Simulation summary

## Zr4TiMoN6 (zirconium titanium molybdenum nitride) (P3m1)
SevenNet-0 (machine-learned potential) results
elastic stiffness constant C44: 101.0 GPa
Poisson's ratio (Hill): 0.366
polycrystalline longitudinal elastic wave velocity v_l: 6.847 km/s
transverse acoustic velocity v_T in polycrystalline form: 3.148 km/s
Θ_D (elastic): 467.9 K

## SrHfO3 (Cmcm), +3% biaxial strain in the (001) plane
DFT-PBEsol results
lowest optical-branch frequency at the BZ center (negative for an imaginary mode): 24.19 cm-1
average high-frequency dielectric constant: 4.404
n_avg (long-wavelength limit, mean over directions): 2.099

## PdIn2 (I4/mcm)
DFT-PBEsol results
average volume per atom: 20.0 Å³ per atom

## Ti3NbMoSi3 (titanium niobium molybdenum silicide) (P4mm)
SevenNet-l3i5 (machine-learned potential) results
elastic stiffness constant C44: 76.41 GPa
Poisson's ratio (Hill): 0.369

## NiCu2 (C2/m), on the lattice of PtCu2
DFT-r2SCAN results
mean nearest-neighbour distance: 2.580 angstrom
mean bond length between the Ni site and its 12 nearest neighbours: 2.626 angstrom

## Ba2CdB2O6 (C2/m), +3% uniaxial strain along [010]
DFT (LDA) results
average volume per atom: 13.0 Å³ per atom

## Mg2PbSiSb4 (I-4), (001) plane strained biaxially by +1.6%, remaining dimensions unchanged
PET-MAD-S 1.6+D3(BJ) (machine-learned potential) results
lowest optical-branch frequency at the BZ center (negative for an imaginary mode): 46.92 cm-1

## CaCuO2 (P4/mmm)
OFR2 results
density of states within about 0.2 eV of the Fermi energy: 0.172 states/eV per atom
⟨v_F⟩: 6.834 10⁵ m/s

## KLaSnF6 (potassium lanthanum tin fluoride) (P3)
DFT-r2SCAN results
calculated direct gap E_g,dir: 4.427 eV

## WMoRuCo intermetallic (Pmm2)
MACE-MPA-0 (machine-learned potential) results
E_form: 0.07 eV atom⁻¹

## SrCu2Te2 (strontium copper telluride) (I4/mmm), +2.4% [100] uniaxial strain, lateral dimensions fixed
DFT-HSE06 results
calculated direct gap E_g,dir: 1.206 eV
strain energy: 4.189 meV atom⁻¹
uniaxial stress σ (positive in tension): 2.213 GPa

## Li2AlIrO4 (lithium aluminum iridium oxide) (P2/m), biaxially strained by -1% in the (100) plane
DFT-r2SCAN results
calculated electronic band gap: 1.81 eV